DFT results

Ag2CdGeTe2Se2 (C2, no. 5), electrons in the conduction band by HSE06 with spin–orbit coupling → Seebeck coefficient at 900 K (doping 1e+18 per cm³) -342 μV/K, Seebeck coefficient at 900 K (doping 1e+19 per cm³) -196 μV/K, Seebeck coefficient at 900 K (doping 1e+20 per cm³) -116 μV/K
ScF3 (R-3c, no. 167), electrons in the conduction band by r2SCAN with spin–orbit coupling → Seebeck coefficient at 900 K (doping 1e+18 per cm³) -856 μV/K, Seebeck coefficient at 900 K (doping 1e+19 per cm³) -657 μV/K, Seebeck coefficient at 900 K (doping 1e+20 per cm³) -459 μV/K, Seebeck coefficient at 900 K (doping 1e+21 per cm³) -260 μV/K
W3Te2Se4 (P-6m2), electrons by r2SCAN with spin–orbit coupling (remark: The undoped crystal's own electrons and holes change the coefficient by 10 μV/K or more up to 10¹⁸ per cm³ at 600 K and up to 10¹⁹ at 900 K, and the second set's often at heavier doping and lower temperature too. Those values hang on the gap, and on giving electrons and holes the same relaxation time. r2SCAN usually makes a gap too narrow. HSE06 gives these bands a gap of 0.77 eV) → Seebeck coefficient at 900 K (doping 1e+18 per cm³) -252 μV/K, Seebeck coefficient at 900 K (doping 1e+19 per cm³) -387 μV/K, Seebeck coefficient at 900 K (doping 1e+20 per cm³) -274 μV/K, Seebeck coefficient at 900 K (doping 1e+21 per cm³) -113 μV/K
gamma-Y2Si2O7 (P2_1/c, no. 14), electrons in the conduction band by HSE06 with spin–orbit coupling → Seebeck coefficient at 900 K (doping 1e+18 per cm³) -555 μV/K, Seebeck coefficient at 900 K (doping 1e+19 per cm³) -358 μV/K, Seebeck coefficient at 900 K (doping 1e+20 per cm³) -175 μV/K, Seebeck coefficient at 900 K (doping 1e+21 per cm³) -63 μV/K